Q: What does transition-state theory on r2SCAN+rVV10 (no better than guessing on published processes) give for the initial uptake of HfCl4 after the inhibitor bis(dimethylamino)dimethylsilane (100 Pa; a layer with a one-molecule gap in each cell wherever it stays) on surface pair a-Si3N4 (NH2 at 4.3 nm⁻², NH at 4.3 nm⁻²) versus a-SiO2 (OH at 4.1 nm⁻²) (precursor pressure of 10 Pa) (remark: this method missed its lab check on sticking probabilities; first steps on ideal surfaces, not a film's selectivity; one patch of a glass that a learned potential made; the slab has a lower form; this approach missed its lab check on selectivity; uptake on Si3N4 may be too high; uptake on SiO2 may be too high)?
A: The log10(R_Si3N4/R_SiO2) for uptake at 150 °C is 0.1, the log10(R_Si3N4/R_SiO2) for uptake at 250 °C is 0.5 and the log10(R_Si3N4/R_SiO2) for uptake at 350 °C is 1.1.